Simulation summary

HSE06 hybrid DFT gives P on N's site next to P on N's site in wurtzite GaN (space group P63mc) (charge +1, spin 1/2, about Cs symmetry, nucleus: Ga with 4 N at 1.93 to 1.95 Å, 5.04 Å from the atom with the most spin, mean of 2 alike) (remark: this charge is never the stable one) a quadrupole coupling eQVzz/h of ⁶⁹Ga of -5.55 MHz, a field-gradient asymmetry η of 0.80, a net spin on the atom (in its Voronoi cell) of 0.004 electrons, a net p spin on the atom (in its PAW sphere) of 0.003 electrons and a net d spin on the atom (in its PAW sphere) of 0.002 electrons.